## CH3CH2CH3* → CH3CHCH3* + H* on N/Ti-terminated TiN(100)
harmonic transition-state theory on RPBE//rev-vdW-DF2 results
base-10 logarithm of the per-site reverse rate constant in s⁻¹ at 300 °C and unit coverages: 8.1
log10 of the probability of reaction per surface impingement from the gas at 300 °C: -20.7